Computed values

tetragonal Ba16 Hf3 O48 Ti12 Zr1 [I4mm, tetragonal]; HSEsol; atomic volume: 12.8 Å³/atom
chalcopyrite ZnGeP2(101) [I-42d, tetragonal]; r²SCAN+rVV10; γ_surf: 1.09 J/m²
cubic cesium rubidium yttrium chloride (Cs2RbYCl6) [Fm-3m, cubic], (110)-oriented surface; r²SCAN; γ_surf: 0.14 J/m²
tetragonal hafnium nitride (Hf5N4) [I4/m, tetragonal], (001)-oriented surface; r²SCAN (remark: on (001), next to Hf); dissociative adsorption barrier of gas-phase H2 (r2SCAN): 0.127 eV; kinetic barrier to dissociation of surface-bound H2 with the r2SCAN meta-GGA: 0.31 eV; ETS(H2 dissociation, r²SCAN): 0.13 eV; r2SCAN energy of H2 fragments coadsorbed on neighboring sites: -1.31 eV
rock-salt NbC; r²SCAN; formation energy per atom: -0.64 eV atom⁻¹ [measured: formation enthalpy -139.8 kJ/mol (fcc, 298 K)]
monoclinic As3 Cd2 P1 Sn2 [C2, monoclinic]; HSE; computed smallest direct band-gap energy Eg,dir: 0.51 eV
monoclinic Br1 Ho1 Mo1 O4(001) [C2/m, monoclinic]; band alignment in G0W0 (on r²SCAN's bands) (remark: 4f levels left out); G0W0 ionization potential: 8.68 eV
PaSbO5 [Cmce]; r²SCAN; G: 76 GPa; Young's modulus: 190 GPa
Mg4Rh7As6 [Im-3m], (111) surface; RPBE; ΔE_ads(CO) at the RPBE level: -1.18 eV
SrBiO2Cl [Cmcm]; r²SCAN+rVV10; electron effective mass m*: 0.70 m_e
trigonal Ho2 O2 Se1 [P-3m1, trigonal]; the study of doping limits (r²SCAN, against HSE06's band edges); E_CBM − E_pin for n-type doping: -0.56 eV; VBM-referenced Fermi energy at the hole-doping limit: -0.54 eV
cubic manganese scandium oxide (MnSc2O4) [Fd-3m, cubic]; r²SCAN+U; average surface energy γ_avg of the Wulff particle: 1.42 J/m²; Wulff area fraction of the main facet family: 50 %; ECS flatness: 1; particle elongation (Gibbs–Wulff construction): 1; equilibrium morphology sphericity: 0.93; formation energy ΔEf for a 5 nm crystallite: -3.240 eV atom⁻¹